Computed values

Q: What does rev-vdW-DF2//r2SCAN+rVV10 give for the reaction O-H* + O-Si(OH)3* → (O)2Si(OH)2* + H2O (condensation; following O-H* + SiCl4 → O-SiCl3* + HCl and then O-SiCl3* + H2O → O-SiCl2(OH)* + HCl and then O-SiCl2(OH)* + H2O → O-SiCl(OH)2* + HCl and then O-SiCl(OH)2* + H2O → O-Si(OH)3* + HCl; the grafted Si is bonded to one O of the surface) on a-SiO2 surface with an areal OH density of 4.1 × 10¹⁴ cm⁻² (simulation box cross-sectional area: 1.45 nm2) (remark: not checked against measurements; one patch of a glass that a learned potential made)?
A: The activation energy is 1.00 eV and the reverse activation barrier Ea,r with respect to the adsorbed products is 0.74 eV.

Q: What does HSE06-D3(BJ)//r2SCAN+rVV10 give for the reaction Ta-N-H* + TaCl5 → Ta-N-TaCl4* + HCl (next cycle's ligand exchange; following N-H* + TaCl5 → N-TaCl4* + HCl and then N-TaCl4* + NH3 → N-TaCl3(NH2)* + HCl and then N-TaCl3(NH2)* + NH3 → N-TaCl2(NH2)2* + HCl and then N-TaCl2(NH2)2* + NH3 → N-TaCl(NH2)3* + HCl and then N-TaCl(NH2)3* + NH3 → N-Ta(NH2)4* + HCl; the grafted Ta is bonded to one NH of the surface) on β-Si3N4(0001) terminated with 6.0 NH2 and 6.0 NH groups per nm² (simulation box cross-sectional area: 1.50 nm2) (remark: r2SCAN+rVV10 missed its lab check on barriers; a lower path may exist; the saddle may be that of another motion)?
A: The activation energy from the adsorbed state is 0.63 eV, the transition state energy ETS referenced to the non-interacting reactants is -1.57 eV, the reverse barrier from an intermediate is 0.29 eV and the overall kinetic barrier (largest E_later − E_earlier over all pairs of states, counting desorption) is 1.03 eV.

Task: estimate the rev-vdW-DF2//r2SCAN+rVV10 result for the etch step *Y + *OH + HF(g) + H2O(g) → *Y-F + H2O(g) + H2O(g) (HF turning OH into H2O, with H2O as the proton's relay) on hydroxylated bixbyite Y2O3(111), with 3.1 bridging OH per nm² (periodic surface cell, 1.94 nm² in area) (remark: not checked against measurements; a lower path may exist).
Answer: activation energy from the adsorbed state 0.44 eV, apparent activation barrier relative to the separated reactants -0.97 eV and reverse barrier height referenced to the adsorbed products 1.31 eV

Q: What does ωB97M-V//r2SCAN+rVV10 give for the etch step Cl2(g) → Cl (on its neighbour Ge) + Cl (on the site's own Ge), with the surface's Ge-Ge (the named bond) parted (the first reaction of Cl2 near the Ge-Ge chain bond of (*Ge)(*GeF)GeF2; once the site has reacted with 1 F2) on Ge(110), with one F on each top Ge atom (1.36 nm² cell) (remark: r2SCAN+rVV10 missed its lab check on barriers; another bond may react more easily)?
A: The activation energy from the adsorbed state is 1.12 eV, the apparent activation barrier relative to the separated reactants is 0.78 eV, the activation barrier in the reverse direction is 3.39 eV and the overall activation energy, taken as the largest climb from any state to a later one is 1.12 eV.

Task: estimate the HSE06-D3(BJ)//r2SCAN+rVV10 with a ωB97M-V cluster correction result for the etch step (*Si)SiF3 + Cl(g) → *Si• + SiClF3(g) (Cl• breaking the last Si-Si back bond; once the site has reacted with 2 F2) on Si(111) with one F on each top Si atom (periodic surface cell, 1.15 nm² in area) (remark: r2SCAN+rVV10 missed its lab check on barriers; an adsorbed atom starts beneath the surface; its electronic state is in doubt; semilocal DFT tends to lower or remove radicals' barriers).
Answer: activation energy from the adsorbed state 0.38 eV

Q: What does HSE06-D3(BJ)//r2SCAN+rVV10 with a ωB97M-V cluster correction give for the etch step (*Ge)2GeCl2 → the surface without it + GeCl2(g) (GeCl2 leaving; once the site has reacted with 1 HCl) on (100) surface of Si0.5Ge0.5 in the 2×1 reconstruction with one Cl at each end of every dimer (at the Ge that starts bonded to Cl at 2.17, Cl at 2.18, Ge at 2.45 and Ge at 2.46 Å, whose 2.45 Å bond breaks, whose 2.46 Å bond breaks, 1.22 nm² cell) (remark: r2SCAN+rVV10 missed its lab check on barriers; includes the strain of a crowded layer; one random arrangement of the alloy)?
A: The energy barrier is 1.77 eV, the reverse barrier from an intermediate is 1.06 eV and the overall barrier height (greatest energy of any state above any preceding one, desorption steps included) is 2.10 eV.

Q: What does RPBE//r2SCAN+rVV10 give for the etch step *Ga + *OH + HF(g) + NH3(g) → *Ga-F + H2O(g) + NH3(g) (HF turning OH into H2O, with NH3 as the proton's relay) on GaAs(110), with one OH on each top Ga and one H on each top As (1.35 nm² cell) (remark: not checked against measurements; a lower path may exist; the surface is metastable, as it has a lower form)?
A: The activation energy from the adsorbed state is 0.46 eV, the apparent activation barrier relative to the separated reactants is -0.23 eV, the reverse barrier height referenced to the adsorbed products is 0.37 eV and the overall barrier height with desorption, max(Ej − Ei) for state j after state i is 0.46 eV.

Task: estimate the RPBE//r2SCAN+rVV10 result for the reaction O-H* + SiH2I2 → O-SiH2I* + HI (first ligand exchange) on hydroxylated alpha-Al2O3 (0001) surface with 15.3 bridging OH groups per square nanometre (slab model with a 1.37 nm² lateral cell) (remark: r2SCAN+rVV10 missed its lab check on barriers; the saddle covers only part of the step).
Answer: highest minimum-to-saddle barrier 0.50 eV and relative energy of the transition state (zero = separated reactants) 0.71 eV

Task: estimate the HSE06-D3(BJ)//r2SCAN+rVV10 result for the reaction SiH4(g) + Cl* → SiH3* + HCl(g) (exchange with a surface group; the two bonds swap partners) at a surface Sn atom next to Ge on Cl-terminated Ge(001)-(2×1) (slab model with a 2.56 nm² lateral cell) (remark: not checked against measurements).
Answer: activation energy from the adsorbed state 1.62 eV, relative energy of the transition state (zero = separated reactants) 1.39 eV, Eb,rev referenced to the adsorbed products 1.41 eV and overall kinetic barrier for reaction and desorption (largest cumulative climb between any state and a later one) 1.62 eV

Q: What does HSE06-D3(BJ)//r2SCAN+rVV10 give for the etch step *OH + *OH → *O + H2O(g) (H2O forming from OH and a neighbouring OH; once the site has reacted with 2 HF) on clean bixbyite In2O3(111) surface (simulation box with 1.78 nm² in-plane area) (remark: not checked against measurements; the initial surface may have a lower form)?
A: The energy barrier is 1.51 eV.

Q: What does HSE06-D3(BJ)//r2SCAN+rVV10 give for the reaction O-AlMeCl* + H2O → O-AlCl(OH)* + CH4 (co-reactant's ligand exchange; following O-H* + AlMe2Cl → O-AlMeCl* + CH4; the grafted Al is bonded to two O and one OH of the surface) on hydroxylated m-ZrO2(001) with 7.5 bridging OH per nm² (simulation box cross-sectional area: 1.07 nm2) (remark: r2SCAN+rVV10 missed its lab check on barriers; a higher saddle may lie on the way; the barrier may be largely the molecule's release from another site)?
A: The activation energy from the adsorbed state is 1.16 eV, the transition state energy ETS referenced to the non-interacting reactants is 0.20 eV and the reverse activation barrier Ea,r with respect to the adsorbed products is 1.96 eV.

Q: What does ωB97M-V//r2SCAN+rVV10 give for the reaction O-H* + O-SnMe3* → (O)2SnMe2* + CH4 (later ligand exchange; following O-H* + SnMe4 → O-SnMe3* + CH4; the grafted Sn is bonded to one O of the surface) on hydroxylated rutile SnO2(110) with 4.7 terminal and 4.7 bridging OH groups per nm² (slab model with a 1.29 nm² lateral cell) (remark: r2SCAN+rVV10 missed its lab check on barriers; sensitive to the slab's thickness)?
A: The activation barrier is 1.38 eV and the Eb,rev referenced to the adsorbed products is 1.66 eV.

Q: What does ωB97M-V//r2SCAN+rVV10 give for the reaction O-H* + AlCl3 → O-AlCl2* + HCl (first ligand exchange) on wurtzite ZnO(10-10) with a hydroxylated surface: terminal OH 3.0 nm⁻², bridging OH 3.0 nm⁻², H2O 3.0 nm⁻² (slab model with a 1.34 nm² lateral cell) (remark: r2SCAN+rVV10 missed its lab check on barriers; other bonds change too)?
A: The activation energy from an intermediate is 0.90 eV, the relative energy of the transition state (zero = separated reactants) is -2.01 eV, the reverse barrier from an intermediate is 0.82 eV and the overall kinetic barrier for reaction and desorption (largest cumulative climb between any state and a later one) is 1.07 eV.

Q: What does HSE06-D3(BJ)//r2SCAN+rVV10 give for the ligand transfer F* + In(CH3)3 → CH3* + InF(CH3)2, which hands CH3 to a top Zr atom (originally bonded to 6 F) on β-ZrF4 (100) facet (periodic surface cell, 1.54 nm² in area) (remark: r2SCAN+rVV10 missed its lab check on barriers; a lower path may exist)?
A: The activation energy from the adsorbed state is 0.38 eV, the apparent activation barrier relative to the separated reactants is -0.70 eV and the reverse barrier height referenced to the adsorbed products is 0.09 eV.

Q: What does rev-vdW-DF2 on r2SCAN+rVV10 geometries give for the reaction Si-Si + CH3OH → Si-OCH3 + H-Si of one molecule with one Si-Si bond in hydrogenated amorphous Si network (H12Si108) in which 10% of the atoms are H (one site selected for a low TS, d(Si–Si) = 2.47 Å, neighbors: 4 Si (attacked atom), 4 Si (leaving atom), angles to the bond at the leaving atom = 102°, 104°, 135°) (remark: barely checked against measurements; a learned potential made the glass; other bonds change too; probably about 0.2 eV too low, to judge by coupled cluster on molecules; the highest of 3 saddles; includes the molecule's move from another atom, where it may react more easily)?
A: The barrier to reaction from the molecule's energetically most favourable state beside the bond is 0.85 eV.

Task: estimate the rev-vdW-DF2//r2SCAN+rVV10 result for the etch step CHF3(g) → CHF2 (on 1 As) + F (on 1 In) (CHF3 breaking its C-F bond) on (110) face of InAs with no preadsorbed species (simulation box with 1.57 nm² in-plane area) (remark: not checked against measurements).
Answer: activation energy from the adsorbed state 1.24 eV, transition state energy ETS referenced to the free reactants 1.00 eV, backward activation energy Ea,b 1.45 eV and effective barrier (largest energy rise from an earlier to a later state along the pathway) 1.24 eV

Q: What does r2SCAN on r2SCAN+rVV10 geometries give for the reaction Ti-O + CH3OH → Ti-OCH3 + H-O of one molecule with one Ti-O bond in amorphous-phase TiO2 (one bond chosen as representative, 1.95 Å long, coordination 6 O at the attacked Ti and 3 Ti at the leaving O, angles to the bond at that O 107° and 135°) (remark: barely checked against measurements; a learned potential made the glass; other bonds change too; probably about 0.2 eV too low, to judge by coupled cluster on molecules; the search is unsure in glasses with a metal; includes the molecule's move from another atom, where it may react more easily; the attacked bond doesn't fully break; a higher saddle may lie on the way)?
A: The barrier to reaction from the molecule's energetically most favourable state beside the bond is 0.97 eV.

Q: What does RPBE//r2SCAN+rVV10 give for the etch step *GaF + HF(g) → *GaF-F + H (on 1 Sb), where F is shared with Ga (HF splitting its H-F bond; once the site has reacted with 1 HF) on bare GaSb(110) (1.58 nm² cell) (remark: not checked against measurements)?
A: The activation energy from the adsorbed state is 0.75 eV, the transition state energy ETS referenced to the free reactants is 0.40 eV and the backward activation energy Ea,b is 0.33 eV.